- CuPdRhSe4 [Imma]: r2SCAN reflectivity at 450 nm 52 %, reflectivity at 550 nm 48 %, reflectivity at 633 nm 46 %, reflectivity at 650 nm 46 %
- C7H7NO6Sr [#2]: r2SCAN+rVV10 effective mass of electrons 6.20 mₑ
- SrMg8Ag4 [I4/mmm]: r2SCAN density of electronic states at εF 0.48 per eV per atom
- Ta3V3Pt2 [#155]: r2SCAN bulk modulus K 224 GPa
- Y2MnPdO6 [#14]: r2SCAN+U modulus of elasticity in shear 73.9 GPa, elastic modulus 196 GPa, ν 0.33, density 6.26 g cm⁻³, modulus of hydrostatic compression 185 GPa, universal anisotropy index A^U 0.37
- Pt11In5 [P2/m]: r2SCAN volume per atom 16.5 Å³ per atom
- RbCuHgSe2 [P2/c]: r2SCAN+rVV10 volume per atom 27.3 Å³ per atom
- Hf3VC2As2 [#156]: r2SCAN magnetic moment 0.00 μB per atom
- crednerite CuMnO2: r2SCAN+U shifted to the HSE06 gap theoretical E_onset − Eg 0.45 eV, E_onset (direct absorption, α = 10/μm) 2.53 eV, optical absorption coefficient for vertical transitions at a wavelength of 589 nm 0.00 per μm, ideal solar conversion efficiency of a 0.5 micron thick PV cell without phonon-assisted absorption 11.9 %
- FePt2Al4 [#166]: r2SCAN single-crystal elastic constant C11 254 GPa, single-crystal elastic constant C12 114 GPa, single-crystal elastic constant C13 99.2 GPa, single-crystal elastic constant C33 266 GPa, single-crystal elastic constant C44 67.6 GPa, single-crystal elastic constant C14 -7.5 GPa
- Sb3Se4 [#12]: r2SCAN+rVV10 interband part of Im ε(ω) at a photon energy of 0.5 eV 7.1, interband part of Im ε(ω) at a photon energy of 0.75 eV 14, interband part of Im ε(ω) at a photon energy of 1 eV 23, interband part of Im ε(ω) at a photon energy of 1.25 eV 20, interband part of Im ε(ω) at a photon energy of 1.5 eV 18, interband part of Im ε(ω) at a photon energy of 2 eV 24
- ThNi2P2 [Pnma]: r2SCAN ΔEf -1.12 eV per atom
- Fr2SnSeS2 [C2/m], 119Sn Mössbauer spectrum: r2SCAN+rVV10 Sn IS vs. CaSnO3 or SnO2 1.37 mm/s, quadrupolar splitting for Sn 1.31 mm/s, tin electric field gradient (Vzz) -14.1 ×10²¹ V/m², asymmetry parameter η of the Sn EFG tensor 0.89
- CsTl2IF2 [#11]: r2SCAN+rVV10 distance to the convex hull 16 meV/atom, cohesive energy of the solid 3.30 eV per atom, density 6.48 g cm⁻³, ΔHf (incl. SOC) -1.788 eV per atom
- Pt12In3Ga [#123]: r2SCAN dNN(Pt–Ga) 2.74 Å, shortest Pt–Pt bond length 2.74 Å, dNN(Pt–In) 2.82 Å
- ZnMn3O7 [#148]: r2SCAN+U shifted to the HSE06 gap E_onset (direct absorption, α = 1/μm) 3.52 eV, theoretical E_onset − Eg 0.15 eV, E_onset (direct absorption, α = 10/μm) 3.80 eV, optical absorption coefficient for vertical transitions at a wavelength of 589 nm 0.00 per μm, ideal solar conversion efficiency of a 0.5 micron thick PV cell without phonon-assisted absorption 1.2 %